{"formula": "bare CoSi2(111), ending in a Si-Co-Si trilayer", "case": "Mo atom (bonded to 5 Cl, and to Si and Co of the surface) of intact adsorbed MoCl5, coverage 0.91 per nm²", "xc": "RPBE ΔSCF on r²SCAN+rVV10 geometries", "remark": "not checked against measurements; at best metastable, as a reacted form is lower; about the mean of a spin-split line; less sure for a transition metal in a compound", "core-level Mo 3d5/2 binding-energy shift (relative to Mo bonded to 6 C in gaseous hexacarbonylmolybdenum, after adding the adsorbate-free surface's work function) [eV]": -1.43}
{"formula": "O-covered Ir(111) (0.25 ML, fcc sites, 2×2)", "case": "Mo atom (bonded to 5 Cl, and to O of the surface) of intact adsorbed MoCl5, coverage 0.98 per nm²", "xc": "r²SCAN ΔSCF on r²SCAN+rVV10 geometries", "remark": "not checked against measurements; may be in another magnetic state; at best metastable, as a reacted form is lower; a bond of the surface opens; less sure for a transition metal in a compound", "core-level Mo 3d5/2 binding-energy shift (relative to Mo bonded to 6 C in gaseous hexacarbonylmolybdenum, after adding the adsorbate-free surface's work function) [eV]": 0.27, "initial-state part of the Mo 3d5/2 shift (relative to Mo bonded to 6 C in gaseous hexacarbonylmolybdenum, after adding the adsorbate-free surface's work function) [eV]": 3.87, "final-state (screening) part of the Mo 3d5/2 shift (relative to Mo bonded to 6 C in gaseous hexacarbonylmolybdenum, after adding the adsorbate-free surface's work function) [eV]": -3.60}
{"formula": "fluorinated anatase TiO2(101), with 5.2 terminal F and 5.2 bridging F per nm²", "case": "Mo atom (in Cl2MoO2; bonded to 2 O and 2 Cl, and to 2 F of the surface) of reacted MoO2Cl2 (turned into Cl2FMoO2 (with F from the slab, on F and Ti)), coverage 0.86 per nm²", "xc": "HSE06 ΔSCF on r²SCAN+rVV10 geometries", "remark": "not checked against measurements; other products may be lower; less sure, as electrons probably drifted into a level that the hole pulls down; less sure for a transition metal in a compound", "core-level Mo 3d5/2 binding-energy shift (relative to Mo bonded to 2 O and 2 Cl in gaseous MoO2Cl2) [eV]": 0.59}
{"formula": "clean β-Ga₂O₃(010) surface", "case": "Mo atom (in ClMoO2; bonded to 2 O and Cl, and to 2 O of the surface) of reacted MoO2Cl2 (split into ClMoO2 (on Ga and O) and Cl (on Ga)), coverage 0.73 per nm²", "xc": "HSE06 ΔSCF on r²SCAN+rVV10 geometries", "remark": "not checked against measurements; the surface is metastable, as it has a lower form; other products may be lower; less sure, as electrons probably drifted into a level that the hole pulls down; less sure for a transition metal in a compound", "core-level Mo 3d5/2 binding-energy shift (relative to Mo bonded to 2 O and 2 Cl in gaseous MoO2Cl2) [eV]": -1.02}
{"formula": "bare InP(110) surface", "case": "Mo atom (bonded to 6 F, and to P of the surface) of intact adsorbed MoF6, coverage 0.68 per nm²", "xc": "r²SCAN ΔSCF on r²SCAN+rVV10 geometries", "remark": "not checked against measurements; less sure, as electrons probably drifted into a level that the hole pulls down; less sure for a transition metal in a compound", "core-level Mo 3d5/2 binding-energy shift (relative to Mo bonded to 6 F in gaseous MoF6) [eV]": -5.83, "final-state (screening) part of the Mo 3d5/2 shift (relative to Mo bonded to 6 F in gaseous MoF6) [eV]": -4.28}
{"formula": "clean Cu(111) surface", "case": "Mo atom (in F5Mo; bonded to 5 F, and to Cu of the surface) of the adsorbed product of the step MoF6 → MoF5* + F*, coverage 1.14 per nm²", "xc": "RPBE ΔSCF on r²SCAN+rVV10 geometries", "remark": "not checked against measurements; may be in another magnetic state; the product may have lower forms; less sure for a transition metal in a compound", "core-level Mo 3d5/2 binding-energy shift (relative to Mo bonded to 6 F in gaseous MoF6, after adding the adsorbate-free surface's work function) [eV]": -9.18}